Task: estimate the GGA-PBEsol result for an α-PbO$_{2}$-type (TiO$_{2}$)_8 cell with Sc occupying 2 and Ta occupying 2 of the Ti positions (lowest-energy configuration found, zero stress) (remark: the same calculation in r2SCAN+rVV10 missed its lab check; these methods wrongly put other TiO2 phases below rutile; the α-PbO2-type cell's phonons weren't tested).
Answer: relative phase energy E − E(rutile) -59.9 meV per formula unit

Q: What does a collision-limit estimate on ωB97M(2)//PBE0-D3(BJ) give for the gas-phase reaction Ag(hfac)(NCMe) → Ag(hfac) + MeCN (NCMe: acetonitrile, hfac: hexafluoroacetylacetonato) (remark: not checked against measurements)?
A: The log10 of an upper bound on the high-pressure rate constant in s⁻¹ at 200 °C is 5.5, the log10 of an upper bound on the high-pressure rate constant in s⁻¹ at 300 °C is 7.4 and the log10 of an upper bound on the high-pressure rate constant in s⁻¹ at 400 °C is 8.8.

Q: What does rev-vdW-DF2 give for Sc in place of one Si atom 4.9 Å below the Ni/Si-terminated NiSi(111) surface (axes b < a < c)?
A: The Sc z-coordinate relative to the top atoms of the clean slab (positive towards vacuum) is -4.68 Å, the Sc displacement from the ideal lattice site is 0.33 Å, the distance from the scandium atom to its nearest nickel neighbor is 2.45 Å, the distance from the scandium atom to its nearest silicon neighbor is 2.80 Å, the q$_{Bader}$(Sc) is 1.41 e and the maximum displacement of the host atoms is 0.44 Å.

Q: What does r2SCAN+rVV10//rev-vdW-DF2 give for the decomposition of chemisorbed or physisorbed TiNBr$_{2}$ to surface-bound TiNBr and Br on N/Ti-terminated TiN(100) (remark: the same calculation in rev-vdW-DF2 missed its lab check; the saddle has no imaginary mode on a rigid slab)?
A: The forward activation barrier from the adsorbed reactant is 1.33 eV.

Task: estimate the r2SCAN ΔSCF result for a F$_{As}$ center in zinc-blende GaAs (charge +2, atom: F with 2 Ga at 2.06 to 2.07 Å, part of the defect) (remark: such values missed their lab check, which had only other elements; one k-point can split like atoms by about 0.3 eV).
Answer: F 1s binding energy minus that of fluorine substituting for arsenic in charge state 0 0.63 eV, F 1s BE shift due to initial-state effects, relative to the F-on-As defect at q = 0 0.58 eV and F 1s XPS shift due to final-state effects (referenced to fluorine substituting for arsenic in the 0 charge state) 0.05 eV

Task: estimate the ωB97M-V//ωB97X-D3(BJ) result for the gas-phase dissociation Ni(CO)3(PH3)⁺ → Ni(CO)3 + PH3⁺ (remark: not checked against measurements; the double hybrid and the other functionals disagree).
Answer: reaction energy for dissociation at 0 K 3.48 eV

Task: estimate the r2SCAN+rVV10//rev-vdW-DF2 result for the reaction Ta(HI)N* → TaN* + HI* on N-terminated ε-TaN(10-11) (remark: this method puts whole depositions too far uphill).
Answer: ΔE$_{rxn}$ (species adsorbed separately) -0.32 eV

Q: What does r2SCAN+rVV10 give for one HCl molecule on free-standing monolayer h-BN with a ten-atom hole (two fused rings) whose 8 rim atoms each carry one H (at the saddle point for crossing the sheet, with one of the relaxed defect's two inequivalent sides defined as upper)?
A: The height of its centre of mass above the sheet's mid-plane is -0.12 Å, the radial distance of the mass center from the surface normal through the defect center is 0.11 Å, the acute angle between the line from the molecule's Cl to its H and the sheet's normal is 71 degrees, the q$_{Bader}$(molecule) is -0.01 e, the nearest Cl–H distance (Cl in the molecule, H in the sheet) is 2.52 Å and the nearest H–N distance (H in the molecule, N in the sheet) is 2.32 Å.

Q: What does transition-state theory on r2SCAN+rVV10 give for the reaction [C5H9O2]* + HfCl4 → Cl* + [C5H9O2]HfCl3 at a full inhibitor layer of pivalic acid (bound by tBuCOOH + OH* → C5H9O2* + H2O; 2.8 per nm²) on amorphous SiO$_{2}$ with 4.1 OH per 100 Å² of surface (A = 1.45 nm², P = 10 Pa) (remark: not checked against measurements; a higher saddle may lie on the way; one patch of a glass that a learned potential made; the slab has a lower form; with estimated vibrations)?
A: The log10 of the pre-exponential factor for the reaction from the adsorbed state in s⁻¹ at 250 °C is 13.1 and the common logarithm of the forward reaction rate coefficient (per second, from the adsorbed state) at 250 °C is 0.8.

Task: estimate the harmonic transition-state theory on rev-vdW-DF2 result for Me-amd* + SiCl$_{2}$* formation from SiCl$_{2}$N(C(CH$_{3}$)(NCH$_{3}$))(CH$_{3}$)* on (110)-oriented, Ru/Si-terminated RuSi in its CsCl-type phase (Me-amd: N,N'-dimethylacetamidinate) (remark: this method missed its lab check on barriers; a lower minimum than the products' lies just after the saddle).
Answer: log10 of the reverse rate coefficient in s⁻¹ per surface site at 300 °C, for unit coverages of the reacting species 9.5

Q: What does optB88-vdW//rev-vdW-DF2 give for the surface step AlH$_{2}$(N(CH$_{3}$)$_{3}$)* → AlH(N(CH$_{3}$)$_{3}$)* + H* on the Al/Rh-terminated RhAl(110) surface (remark: the same calculation in rev-vdW-DF2 missed its lab check)?
A: The forward activation barrier from the adsorbed reactant is 0.09 eV.

Task: estimate the GGA-PBEsol result for the Σ83(119) STGB with tilt axis [1$\bar{1}$0] in fcc Al (remark: not checked against measurements).
Answer: work of separation of the interface 1.79 J/m2

Task: estimate the RPBE at r2SCAN's lattice result for the (Va$_{O}$ + Al$_{Ga}$) complex in InGaZnO$_{4}$ [P2/m, monoclinic] (Ga and Zn ordered in rows, charge +2, C1 symmetry, local vibrational mode: the 3rd highest of 4, mostly of atoms other than the defect's Al) (remark: its lab check passed, but had no case like this; the structure may be metastable in r2SCAN; may lie within the host's longitudinal optical band).
Answer: harmonic vibrational wavenumber 725 cm⁻¹

Task: estimate the r2SCAN+rVV10 result for HBr(ads) on freestanding ML-WS$_{2}$ (0.72 intact molecules per nm²) (remark: not checked against measurements).
Answer: electronic adsorption energy ΔE$_{ads}$, exothermic negative -0.17 eV

Q: What does ωB97M-V//r2SCAN+rVV10 give for HfCl$_{4}$ adsorbed on fluorinated α-Al$_{2}$O$_{3}$(1$\bar{1}$02) with 8.2 terminal F and 8.2 bridging F per nm² (coverage 0.82 per nm², reacted: split into HfCl3 (on F) and Cl (on Al), 1 Hf-Cl bond opened) (remark: not checked against measurements; the surface is metastable, as it has a lower form; other products may be lower)?
A: The reactive adsorption energy from the gas (negative if exothermic) is -2.11 eV.

Q: What does r2SCAN ΔSCF give for an O atom (neighbours Ga at 1.83 Å (which has 4 O), In at 2.10 Å (6 O), In at 2.20 Å (6 O)) in amorphous In-Ga-Zn oxide (In:Ga:Zn = 3:2:1) (defect-free, quenched sample 2) (remark: not checked against measurements; a learned potential made the glass)?
A: The O 1s binding energy relative to the average for oxygen in the defect-free film is -0.31 eV.

Task: estimate the r²SCAN result for an O atom (neighbours Zn at 1.99 Å (which has 5 O), Zn at 2.00 Å (4 O), Zn at 2.05 Å (4 O), In at 2.19 Å (5 O); 3.87 Å from the defect) at an O vacancy holding one H (charge 0; as H on metal; the missing O was bonded to 1 In and 3 Ga; nearest metals Ga at 1.7 Å, In at 2.2 Å, Ga at 2.3 Å, Ga at 2.4 Å and Ga at 3.0 Å) in amorphous multicomponent oxide with In, Ga and Zn cations in a mole ratio of 1:3:2 (remark: not checked against measurements; a learned potential made the glass; this form is never the stable one in HSE06).
Answer: A$_{iso}$(¹⁷O) -25.8 MHz, principal ¹⁷O hyperfine coupling constant of smallest magnitude -18.2 MHz, intermediate-magnitude principal value of the ¹⁷O hyperfine tensor -18.2 MHz and principal ¹⁷O hyperfine coupling constant of largest magnitude -41.0 MHz

Task: estimate the transition-state theory on r2SCAN+rVV10 result for the reaction Si-C + HF → Si-F + H-C of one molecule with one Si-C bond in amorphous SiOCN with 11% H (modelled as Si40O40N18C10H14) (at one 1.98 Å bond picked for a low transition state, with the attacked Si bonded to 2 O, 1 N and 1 C, and the leaving C to 2 H and 2 Si at angles of 97°, 109° and 140° to the bond) (remark: not checked against measurements; the glass is a bond-switching model; no tunnelling or back reaction).
Answer: lg A at 25 °C (prefactor A in s⁻¹, incl. ZPVE contribution) 14.2, log10(k/s⁻¹) at 400 °C, with the molecule already next to the bond 4.9, base-10 logarithm of the per-bond reaction rate in s⁻¹ under equilibrium with the gas phase (p = 1 bar, T = 400 °C) 2.3, lg A at 400 °C (prefactor A in s⁻¹, incl. ZPVE contribution) 13.2, log10(k/s⁻¹) at 900 °C, with the molecule already next to the bond 8.2 and base-10 logarithm of the per-bond reaction rate in s⁻¹ under equilibrium with the gas phase (p = 1 bar, T = 900 °C) 3.9

Q: What does HSE give for SrNbO3 [Pnma] (r2SCAN structure, axes a < c < b)?
A: The specific Sharvin conductance, (111) plane is 0.498 ×10¹⁵ S/m².

Q: What does HISS give for an As$_{Si}$ center in β-Si$_{3}$N$_{4}$ (net magnetization 0 μB (q = -1), 1 μB (q = -2)) (remark: it has rearranged away from the named sites; one charge is never the lowest (negative U); this method missed its lab check)?
A: The (2−/−) level relative to the valence band maximum is 5.60 eV and the (2−/−) level's depth below the conduction band minimum is 1.02 eV.

Task: estimate the r2SCAN (VASP) result for substitutional S on the Ag site at the (111) intrinsic stacking fault in Ag [Fm$\bar{3}$m, cubic].
Answer: Bader charge of S at the site nearest the fault plane -0.7 e, d$_{min}$(S–Ag) at the site closest to the fault plane 2.910 Å, distance of the S atom from its nominal position when occupying the site nearest the fault plane 0.02 Å, Bader charge of S far from the fault -0.7 e, minimum S–Ag distance far from the fault plane 2.916 Å and off-site shift Δr(S) at a site remote from the fault 0.00 Å

Q: What does one-shot HSE06 on r2SCAN+rVV10 orbitals and geometries give for an isolated slab with 6 metal-atom layers built from bulk P42/nmc Hf$_{0.5}$Zr$_{0.5}$O$_{2}$ in the (101) orientation (indexed on a 3.6 × 3.6 × 5.2 Å cell, Hf and Zr in alternate planes, bare, doped with 1 Ti for Hf per 45 Å² cell, dopants in the second cation layer) (remark: the same calculation in r2SCAN+rVV10 missed its lab check)?
A: The segregation energy relative to the slab center (negative = favorable) is -0.133 eV per Ti.

Task: estimate the r²SCAN result for the N-terminated rock-salt TaN(111) / CsCl-type RuAl(110) junction (sequence from the lowest layer up, 12:8 near-coincidence of surface cells, strains within 2.2%, 8° rotation between one crystal's close-packed rows and the next's) (remark: this method missed its lab check; an idealized interface; it has moments that may be an artifact).
Answer: work of adhesion of RuAl on TaN 1.68 J/m2

Task: estimate the ωB97M-V//ωB97X-D3(BJ) result for TiBr$_{4}$ + Al(C$_{2}$H$_{5}$)$_{3}$ → Ti(C$_{2}$H$_{5}$)Br$_{3}$ + Al(C$_{2}$H$_{5}$)$_{2}$Br (gas-phase ligand exchange) (remark: not checked against measurements).
Answer: relative enthalpy ΔH of the singlet TS in step 1 of 2 at 298 K (separated reactants as zero) -17.7 kJ/mol

Q: What does r2SCAN-D4//ωB97X-D3(BJ) give for Ta(CH$_{3}$)$_{3}$Cl$_{2}$ + BH$_{3}$ → TaH(CH$_{3}$)$_{2}$Cl$_{2}$ + BH$_{2}$CH$_{3}$ (gas-phase ligand exchange) (remark: not checked against measurements)?
A: The 298 K reaction enthalpy is -20.9 kJ/mol.

Q: What does r²SCAN give for a Sr$_{C}$ center in 4H-SiC (Wyckoff 2a site, 4-fold coordinated by Si, mean neighbour distance 1.89 Å) (remark: the spin is unsure)?
A: The on-site magnetic moment of Sr in the -1 charge state, integrated over the PAW sphere is 0.21 Bohr magnetons.

Q: What does r2SCAN with semicore states give for a Zn atom (bonded to 4 O at 1.91 to 2.00 Å) in gallium zinc oxide (amorphous, 1 Ga per 2 Zn) (quenched, defect-free, sample ID 2) (remark: such values missed their lab check; a learned potential made the glass)?
A: The ⁶⁷Zn C_Q is -16.9 MHz.

Q: What does unimolecular rate theory on ωB97M(2)//PBE0-D3(BJ) give for gaseous HI (p = 10 Pa, p(N$_{2}$) = 100 Pa) (remark: the same calculation in ωB97M-V missed its lab check on main-group rates)?
A: The upper bound on the total one-step unimolecular decomposition rate constant, as log10(k/s⁻¹), at 100 °C is -33.4, the upper bound on the total one-step unimolecular decomposition rate constant, as log10(k/s⁻¹), at 200 °C is -24.9, the upper bound on the total one-step unimolecular decomposition rate constant, as log10(k/s⁻¹), at 300 °C is -19.4 and the upper bound on the total one-step unimolecular decomposition rate constant, as log10(k/s⁻¹), at 400 °C is -15.6.

Task: estimate the r²SCAN result for the asymmetric 48.6° grain boundary (2 -5 0)/(-14 -1 8) (Σ87) in CsCl-type RuAl.
Answer: area-normalised excess volume 0.33 Å, minimum Al-Al distance 2.48 Å, min. Al-Ru interatomic distance, d$_{min}$ 2.29 Å and minimum Ru-Ru distance 2.38 Å

Q: What does r²SCAN give for Al/Cu-terminated C2/m CuAl(100) with a flat, clean surface (primitive surface cell, cell with β = 125°)?
A: The Δd$_{12}$ is -13.2 %.

Task: estimate the PBE0-D3(BJ)//ωB97X-D3(BJ) result for the product complex of the gas-phase ligand exchange Ni(CH2CHCH2)Cp + SiH2Cl2 → NiCpCl + SiH2ClCH2CHCH2 (spin-zero state) (remark: not checked against measurements).
Answer: enthalpy minus the summed enthalpies of the isolated reactants, all at 298 K -23.6 kJ/mol

Task: estimate the PBEsol + dilute-defect thermodynamics result for a W$_{Si}$ center in W$_{5}$Si$_{3}$ [I4/mcm, tetragonal] (Si at the 8h position) (remark: not checked against measurements).
Answer: effective energy of formation of the defect at low temperature, stoichiometric crystal 0.61 eV